Simulation summary

[GAM] hexagonal NiSe (nickel selenide) (P6_3/m), (0001) surface plane, 7.5 Å slab: electron work function = 4.6 eV
[r2SCAN] Hf5TaRu6 (Immm), (001) surface, 13.6 Å film: electron work function = 4.4 eV
[LDA] KIrF6 (R-3m), (11-20) surface, 11.4 Å film: electron work function = 6.9 eV
[LDA+U] monoclinic Ti4CO5 (C2/m), (100) surface plane, 12.2 Å slab: electron work function = 3.5 eV